Relaxed structures from a DFT study of Ni on Ga's site at the Ga core of the perfect 60° dislocation in GaAs (F-43m)

They can include metastable forms and reference structures, such as a clean host or a free molecule. Learned potentials proposed many of the starting structures, and made any amorphous part.

The defect in the dipole's cell (As288Ga287Ni, charge -1, net moment 2 μB), relaxed in r2SCAN:
576
Lattice="18.9511 -19.7375 -0.8986 22.6495 19.7375 0.508 0 0 16.0337" pbc="T T T"
As 23.019 -3.714 0.004
Ga 18.341 -2.885 -0.005
Ga 25.326 -2.874 0.002
Ga 23.181 -6.177 0.137
As 16.104 -3.759 0.087
As 20.633 -16.865 0.221
Ga 23.015 -16.031 0.214
As 23.184 -13.564 0.241
As 25.605 -10.281 0.23
Ga 20.922 -9.459 0.226
As 20.874 -6.998 0.163
As 27.957 -6.927 0.199
Ga 16.268 -6.2 0.227
As 30.333 -3.447 0.166
Ga 16.08 -16.051 0.292
As 16.259 -13.595 0.342
Ga 18.564 -12.751 0.277
Ga 25.549 -12.771 0.253
As 18.617 -10.294 0.273
Ga 27.952 -9.443 0.266
Ga 30.298 -5.992 0.261
Ga 14.065 -9.489 0.397
As 14.012 -7.064 0.398
Ga 11.646 -3.019 0.422
As 11.14 -0.644 0.386
As 11.783 -10.299 0.525
Ga 32.851 -2.671 0.515
Ga 9.475 -6.371 0.63
As 7.162 -7.05 0.734
As 40.413 -0.443 0.674
As 9.472 -3.988 0.751
Ga 35.745 0.44 0.764
Ga 5.165 -2.861 0.884
As 33.272 -0.236 0.949
As 36.415 2.848 0.879
Ga 34.435 7.03 0.983
As 5.7 -0.443 1.08
Ga 8.129 0.326 1.073
Ga 1.184 0.437 1.056
As 8.818 2.739 1.141
Ga 32.155 3.91 1.083
As 32.136 6.316 1.092
As 29.894 3.129 1.166
As 11.315 5.998 1.248
Ga 27.56 7.082 1.243
Ga 29.815 10.279 1.174
Ga 11.358 3.447 1.264
Ga 13.653 6.919 1.322
As 13.659 9.439 1.27
As 27.521 9.502 1.262
Ga 16.003 10.269 1.347
Ga 25.33 13.586 1.349
Ga 25.474 3.725 1.42
As 18.41 6.148 1.404
As 25.32 6.176 1.351
Ga 20.718 6.976 1.402
As 20.671 9.439 1.377
Ga 22.976 10.276 1.354
As 23.026 12.734 1.386
As 16.064 12.757 1.356
Ga 18.424 13.556 1.401
As 25.497 16.039 1.429
As 14.451 -0.546 1.545
As 16.259 2.831 1.458
As 23.228 2.856 1.499
Ga 18.564 3.681 1.486
As 18.614 16.019 1.466
Ga 20.986 16.856 1.475
As 21.38 -0.444 1.739
As 28.301 -0.361 1.694
Ga 16.683 0.382 1.663
Ga 23.642 0.415 1.716
As 19.525 -3.722 2.022
Ga 21.802 -2.886 1.979
As 26.608 -3.66 2.051
Ga 14.937 -2.932 2.074
Ga 28.949 -2.762 2.085
Ga 30.305 0.909 2.051
Ga 19.521 -16.028 2.233
Ga 22.032 -12.739 2.246
As 22.09 -10.273 2.231
Ga 24.421 -9.457 2.223
As 17.419 -7.024 2.231
As 24.39 -6.982 2.157
Ga 19.698 -6.178 2.159
Ga 26.717 -6.137 2.178
As 17.184 -16.887 2.274
As 19.702 -13.569 2.271
As 29.119 -10.322 2.29
Ga 17.472 -9.474 2.282
As 31.479 -6.892 2.296
Ga 15.148 -12.761 2.359
As 15.188 -10.317 2.385
Ga 12.873 -6.265 2.419
As 12.753 -3.852 2.405
Ga 10.641 -9.521 2.549
Ga 33.854 -6.116 2.452
As 34.013 -3.634 2.495
As 10.616 -7.122 2.606
Ga 36.441 -2.865 2.579
As 36.948 -0.434 2.688
Ga 39.332 0.419 2.682
Ga 6.074 -6.211 2.763
Ga 8.459 -3.098 2.798
As 6.156 -3.779 2.863
Ga 35.338 3.718 2.893
Ni 32.332 0.564 3.01
As 33.085 2.86 3.035
As 35.506 6.16 2.963
As 9.046 -0.73 3.1
As 2.257 -0.417 3.057
Ga 4.638 0.432 3.084
As 5.196 2.86 3.114
Ga 7.648 3.616 3.141
Ga 30.998 7.117 3.099
Ga 28.801 3.932 3.203
As 7.757 6.108 3.163
As 28.713 6.335 3.229
Ga 10.138 6.888 3.231
As 30.967 9.52 3.155
As 12.67 2.702 3.306
Ga 12.489 10.318 3.252
Ga 26.396 10.302 3.287
As 26.425 12.739 3.337
Ga 13.148 0.23 3.427
As 26.643 2.892 3.413
Ga 14.992 3.632 3.419
As 14.881 6.118 3.351
As 21.89 6.153 3.409
Ga 17.21 6.963 3.395
Ga 24.171 7 3.359
As 17.18 9.441 3.361
As 24.115 9.451 3.35
Ga 19.51 10.261 3.382
As 19.57 12.727 3.404
Ga 21.899 13.561 3.402
Ga 24.424 16.886 3.449
As 19.777 2.854 3.515
Ga 22.055 3.695 3.488
As 22.09 16.02 3.47
As 17.912 -0.448 3.715
Ga 20.176 0.407 3.704
Ga 27.119 0.453 3.699
As 24.863 -0.427 3.756
As 23.026 -3.707 4.012
Ga 18.343 -2.882 4.004
Ga 25.333 -2.864 4.011
Ga 23.185 -6.17 4.145
As 16.106 -3.755 4.096
As 20.632 -16.864 4.229
Ga 23.015 -16.03 4.222
As 23.185 -13.562 4.249
As 25.607 -10.277 4.238
Ga 20.926 -9.454 4.233
As 20.878 -6.993 4.171
As 27.964 -6.92 4.205
Ga 16.271 -6.196 4.235
As 30.354 -3.441 4.16
Ga 16.107 -16.031 4.291
As 16.27 -13.581 4.348
Ga 25.55 -12.768 4.261
Ga 18.573 -12.742 4.282
As 18.622 -10.287 4.281
Ga 27.954 -9.438 4.274
Ga 30.308 -5.986 4.265
Ga 14.071 -9.481 4.403
As 14.016 -7.058 4.405
Ga 11.645 -3.02 4.431
As 11.139 -0.644 4.396
As 11.789 -10.285 4.531
Ga 32.89 -2.714 4.487
Ga 9.475 -6.372 4.638
As 7.162 -7.052 4.744
As 40.401 -0.437 4.686
As 33.568 -0.294 4.738
Ga 35.965 0.464 4.725
As 9.471 -3.989 4.76
Ga 5.165 -2.861 4.893
Ga 30.669 0.808 4.877
As 36.448 2.883 4.866
Ga 32.152 3.989 4.986
Ga 34.445 7.047 4.978
As 5.702 -0.443 5.09
Ga 8.13 0.327 5.082
Ga 1.178 0.438 5.067
As 32.137 6.374 5.08
As 8.819 2.74 5.15
As 29.926 3.133 5.173
Ga 29.817 10.277 5.183
Ga 11.358 3.447 5.273
As 11.315 5.999 5.256
Ga 13.653 6.921 5.331
Ga 27.571 7.072 5.26
As 13.658 9.442 5.278
As 27.524 9.494 5.278
Ga 25.477 3.728 5.394
As 18.409 6.148 5.412
As 25.323 6.178 5.356
Ga 20.717 6.977 5.408
As 20.671 9.439 5.386
Ga 16.002 10.273 5.356
Ga 22.977 10.275 5.363
As 23.027 12.733 5.395
As 16.061 12.761 5.364
Ga 18.421 13.557 5.411
Ga 25.33 13.587 5.357
As 25.498 16.039 5.437
As 16.258 2.831 5.466
As 23.233 2.855 5.502
Ga 18.563 3.681 5.493
As 18.613 16.021 5.477
Ga 20.984 16.861 5.485
As 14.45 -0.547 5.553
As 21.393 -0.439 5.747
As 28.537 -0.283 5.67
Ga 16.682 0.382 5.67
Ga 23.66 0.414 5.722
As 19.53 -3.716 6.03
Ga 21.807 -2.881 5.986
As 26.631 -3.637 6.052
Ga 14.936 -2.932 6.082
Ga 28.97 -2.715 6.067
Ga 19.524 -16.026 6.242
As 22.095 -10.268 6.239
Ga 24.426 -9.448 6.231
As 17.425 -7.015 6.24
As 24.4 -6.971 6.163
Ga 19.703 -6.171 6.167
Ga 26.73 -6.119 6.182
As 17.187 -16.885 6.282
As 19.704 -13.566 6.279
Ga 22.035 -12.735 6.254
As 29.119 -10.32 6.298
Ga 17.483 -9.462 6.291
As 31.477 -6.889 6.305
Ga 15.172 -12.734 6.368
As 15.199 -10.297 6.393
Ga 12.871 -6.267 6.427
As 12.752 -3.853 6.413
Ga 33.852 -6.113 6.463
As 34.005 -3.625 6.517
Ga 10.639 -9.526 6.558
As 10.615 -7.126 6.615
Ga 36.438 -2.863 6.588
As 36.96 -0.435 6.735
Ga 39.341 0.419 6.712
Ga 32.583 0.722 6.736
Ga 6.073 -6.211 6.772
Ga 8.458 -3.098 6.807
As 6.155 -3.779 6.872
Ga 35.434 3.779 6.893
As 33.134 3.091 6.995
As 35.532 6.207 6.965
As 9.044 -0.73 7.109
As 2.257 -0.417 7.065
Ga 4.638 0.432 7.092
As 5.197 2.86 7.122
Ga 7.648 3.616 7.149
Ga 30.994 7.106 7.11
Ga 28.791 3.86 7.187
As 7.757 6.109 7.171
As 28.726 6.281 7.238
Ga 10.138 6.888 7.24
As 30.966 9.511 7.166
As 12.669 2.702 7.315
Ga 12.489 10.32 7.261
Ga 26.395 10.306 7.294
As 26.424 12.742 7.345
Ga 13.147 0.23 7.435
As 26.615 2.907 7.412
Ga 14.992 3.632 7.427
As 14.88 6.118 7.359
As 21.889 6.155 7.416
Ga 17.21 6.963 7.403
Ga 24.171 6.996 7.364
As 17.18 9.441 7.369
As 24.116 9.449 7.359
Ga 19.51 10.26 7.39
As 19.57 12.726 7.412
Ga 21.899 13.561 7.409
As 19.778 2.854 7.52
Ga 22.056 3.697 7.487
As 22.091 16.02 7.478
Ga 24.425 16.886 7.458
Ga 27.2 0.507 7.607
As 17.912 -0.448 7.72
As 24.935 -0.415 7.735
Ga 20.176 0.406 7.706
As 23.036 -3.7 8.018
Ga 18.343 -2.882 8.011
Ga 25.345 -2.858 8.009
As 16.106 -3.755 8.104
As 20.635 -16.863 8.238
Ga 23.016 -16.029 8.231
As 25.607 -10.276 8.246
Ga 20.929 -9.452 8.241
As 20.883 -6.989 8.179
As 27.962 -6.92 8.213
Ga 16.271 -6.196 8.244
Ga 23.191 -6.165 8.151
As 30.336 -3.438 8.171
Ga 16.107 -16.04 8.3
As 23.185 -13.561 8.258
Ga 25.55 -12.768 8.269
Ga 18.574 -12.744 8.291
As 18.625 -10.286 8.29
Ga 27.954 -9.438 8.282
Ga 30.303 -5.985 8.276
As 16.27 -13.584 8.357
Ga 14.069 -9.482 8.412
As 14.014 -7.059 8.414
Ga 11.645 -3.02 8.439
As 11.138 -0.644 8.405
As 11.786 -10.29 8.54
Ga 32.853 -2.726 8.512
Ga 9.475 -6.373 8.647
As 40.418 -0.441 8.703
Ga 35.86 0.45 8.729
As 7.162 -7.054 8.752
As 9.471 -3.99 8.768
As 33.415 -0.291 8.78
Ga 5.164 -2.861 8.903
As 36.442 2.867 8.876
Ga 32.14 3.966 9.048
Ga 34.443 7.04 8.992
As 5.698 -0.443 9.1
Ga 8.127 0.326 9.091
Ga 1.187 0.439 9.079
As 32.131 6.356 9.094
As 8.817 2.739 9.159
As 29.909 3.11 9.191
Ga 29.816 10.275 9.191
Ga 11.357 3.447 9.281
As 11.315 5.999 9.265
Ga 13.653 6.921 9.339
Ga 27.572 7.067 9.25
As 13.658 9.442 9.287
As 27.525 9.489 9.278
Ga 25.463 3.727 9.412
As 18.409 6.149 9.42
As 25.323 6.177 9.363
Ga 20.717 6.977 9.416
As 20.671 9.439 9.395
Ga 16.002 10.271 9.364
Ga 22.976 10.275 9.37
As 23.026 12.734 9.404
As 16.062 12.76 9.372
Ga 18.422 13.555 9.42
Ga 25.329 13.587 9.366
As 25.496 16.04 9.448
As 16.259 2.831 9.473
As 23.224 2.853 9.506
Ga 18.563 3.682 9.499
As 18.613 16.019 9.485
Ga 20.987 16.858 9.494
As 14.45 -0.547 9.56
As 21.403 -0.44 9.739
As 28.299 -0.367 9.741
Ga 16.683 0.382 9.676
Ga 23.675 0.414 9.695
As 19.53 -3.716 10.036
Ga 21.808 -2.882 9.991
As 26.616 -3.658 10.063
Ga 14.936 -2.932 10.09
Ga 28.965 -2.773 10.112
Ga 30.268 0.909 10.12
As 22.092 -10.271 10.248
Ga 24.423 -9.454 10.24
As 17.425 -7.015 10.247
As 24.393 -6.978 10.173
Ga 19.704 -6.172 10.174
Ga 26.722 -6.136 10.194
As 17.184 -16.888 10.291
Ga 19.522 -16.028 10.25
As 19.703 -13.568 10.288
Ga 22.034 -12.738 10.263
As 29.118 -10.321 10.306
Ga 17.483 -9.462 10.299
As 31.476 -6.889 10.314
Ga 15.176 -12.733 10.377
As 15.199 -10.297 10.401
Ga 12.871 -6.267 10.436
As 12.752 -3.853 10.422
Ga 33.852 -6.118 10.471
As 34.005 -3.634 10.52
Ga 10.639 -9.525 10.568
As 10.615 -7.126 10.624
Ga 36.437 -2.865 10.595
As 36.934 -0.431 10.72
Ga 39.322 0.417 10.707
Ga 6.075 -6.215 10.782
Ga 8.46 -3.1 10.816
As 6.157 -3.782 10.88
Ga 32.552 0.735 10.876
Ga 35.456 3.785 10.908
As 33.167 3.087 11.028
As 35.535 6.209 10.977
As 9.046 -0.732 11.117
As 2.252 -0.416 11.082
Ga 4.635 0.433 11.104
As 5.194 2.86 11.132
Ga 30.996 7.109 11.123
Ga 7.646 3.616 11.158
Ga 28.764 3.912 11.195
As 7.756 6.109 11.18
As 28.714 6.318 11.25
Ga 10.137 6.888 11.248
As 30.966 9.513 11.176
As 12.67 2.701 11.323
Ga 12.488 10.319 11.27
Ga 26.397 10.3 11.299
Ga 13.149 0.23 11.443
As 26.604 2.906 11.428
Ga 14.994 3.632 11.435
As 14.881 6.118 11.367
As 21.89 6.152 11.423
Ga 17.21 6.964 11.412
Ga 24.17 6.997 11.372
As 17.179 9.443 11.379
As 24.116 9.448 11.365
Ga 19.51 10.261 11.399
As 19.568 12.728 11.423
As 26.425 12.737 11.351
Ga 21.898 13.561 11.419
As 19.775 2.852 11.527
Ga 22.051 3.694 11.497
As 22.087 16.021 11.49
Ga 24.422 16.887 11.467
As 17.915 -0.449 11.724
Ga 20.182 0.405 11.706
Ga 27.055 0.485 11.691
As 24.832 -0.439 11.767
As 23.023 -3.712 12.027
Ga 18.343 -2.883 12.019
Ga 25.331 -2.875 12.022
As 16.106 -3.756 12.112
As 20.626 -16.865 12.249
Ga 23.011 -16.031 12.24
As 20.876 -6.996 12.187
As 27.96 -6.925 12.224
Ga 23.184 -6.175 12.161
As 30.341 -3.442 12.198
Ga 16.107 -16.044 12.313
As 23.182 -13.564 12.267
Ga 25.548 -12.77 12.278
Ga 18.571 -12.747 12.301
As 18.621 -10.29 12.298
As 25.605 -10.279 12.255
Ga 20.926 -9.457 12.25
Ga 27.953 -9.442 12.292
Ga 16.27 -6.198 12.252
Ga 30.303 -5.994 12.289
As 16.269 -13.588 12.366
Ga 14.067 -9.484 12.422
As 14.014 -7.061 12.422
Ga 11.645 -3.021 12.448
As 11.139 -0.645 12.412
As 11.784 -10.294 12.55
Ga 32.878 -2.743 12.528
Ga 9.475 -6.374 12.656
As 40.38 -0.434 12.717
As 7.163 -7.058 12.763
As 9.471 -3.991 12.777
As 33.488 -0.328 12.822
Ga 35.889 0.434 12.752
Ga 5.166 -2.861 12.909
As 36.448 2.859 12.891
Ga 34.441 7.036 13.006
As 5.703 -0.444 13.106
Ga 8.131 0.327 13.098
Ga 1.164 0.438 13.09
Ga 32.134 3.963 13.067
As 32.128 6.353 13.107
As 8.819 2.74 13.166
As 29.892 3.122 13.184
Ga 29.818 10.269 13.206
Ga 11.359 3.447 13.289
As 11.315 5.999 13.273
Ga 13.653 6.92 13.348
Ga 27.563 7.075 13.273
As 13.658 9.442 13.295
As 27.522 9.495 13.291
Ga 25.456 3.731 13.431
As 18.41 6.146 13.428
As 25.317 6.179 13.375
Ga 20.718 6.974 13.424
As 20.672 9.437 13.402
Ga 16.001 10.276 13.375
Ga 22.977 10.273 13.378
As 23.027 12.732 13.411
As 16.058 12.766 13.386
Ga 18.419 13.56 13.43
Ga 25.33 13.586 13.371
As 16.259 2.829 13.482
As 23.217 2.854 13.519
Ga 18.565 3.679 13.51
As 18.605 16.026 13.499
As 25.499 16.038 13.453
Ga 20.978 16.863 13.504
As 14.453 -0.547 13.568
As 28.275 -0.367 13.748
Ga 16.687 0.38 13.683
Ga 23.628 0.413 13.732
As 21.37 -0.447 13.759
As 19.524 -3.721 14.046
Ga 21.801 -2.887 14.002
As 26.606 -3.663 14.075
Ga 14.936 -2.934 14.099
Ga 28.95 -2.774 14.126
Ga 30.266 0.901 14.063
Ga 24.42 -9.458 14.249
As 24.389 -6.983 14.182
Ga 19.7 -6.176 14.184
Ga 26.717 -6.141 14.204
As 17.173 -16.891 14.31
Ga 19.513 -16.031 14.263
As 19.698 -13.572 14.299
Ga 22.03 -12.741 14.272
As 22.089 -10.275 14.257
As 29.118 -10.323 14.315
Ga 17.479 -9.467 14.308
As 17.421 -7.019 14.256
As 31.476 -6.892 14.326
Ga 15.168 -12.74 14.385
As 15.195 -10.303 14.41
Ga 12.871 -6.269 14.445
As 12.752 -3.855 14.43
Ga 33.849 -6.11 14.49
Ga 10.638 -9.529 14.578
As 10.614 -7.129 14.633
As 33.995 -3.623 14.558
Ga 36.426 -2.856 14.611
Ga 39.29 0.415 14.739
Ga 6.074 -6.21 14.788
Ga 8.46 -3.098 14.823
As 36.889 -0.422 14.781
As 6.157 -3.778 14.888
Ga 32.532 0.7 14.884
Ga 35.439 3.77 14.919
As 33.152 3.062 15.039
As 35.53 6.197 14.988
As 9.047 -0.73 15.125
As 2.257 -0.419 15.079
Ga 4.638 0.432 15.107
As 5.196 2.859 15.138
Ga 31 7.09 15.146
Ga 7.647 3.615 15.166
Ga 28.765 3.901 15.215
As 7.757 6.108 15.188
As 30.967 9.499 15.19
As 12.671 2.702 15.331
As 28.713 6.31 15.26
Ga 10.138 6.886 15.257
Ga 12.488 10.317 15.278
Ga 26.392 10.308 15.309
As 26.602 2.903 15.439
Ga 14.994 3.631 15.443
As 14.882 6.117 15.375
As 21.887 6.153 15.434
Ga 17.211 6.962 15.419
Ga 24.168 6.996 15.386
As 17.181 9.44 15.385
As 24.115 9.449 15.376
Ga 19.511 10.26 15.406
As 19.571 12.726 15.427
As 26.424 12.743 15.36
Ga 21.9 13.56 15.425
Ga 13.151 0.23 15.451
As 19.776 2.853 15.54
Ga 22.053 3.695 15.514
As 22.09 16.019 15.492
Ga 24.425 16.884 15.473
As 17.907 -0.45 15.739
Ga 20.17 0.405 15.728
Ga 27.053 0.481 15.71
As 24.827 -0.439 15.777
